First-principles data

Crystal & Space group & Case & Theory & Defect formation energy [eV] \\
\hline
Ti2TaNbC4 & I4/mmm & neutral Ti vacancy (V_Ti), 32-atom cell, from the pure elements & PET-MAD-S 1.6 (machine-learned potential) & 6.6 \\